DFT results

TaNb2Si2 (P4/mbm, tetragonal), (100) facet, t_film = 13.4 Å | MS-B86bl | density of states within about 0.2 eV of the Fermi level 0.531 states/eV per atom
NbVCu2Ge4 (P4mm, tetragonal), vanadium-site Ta (Ta_V), substituted fraction x = 1/4 | r²SCAN+rVV10+SOC | density of states within about 0.4 eV of the Fermi level 0.264 states/eV per atom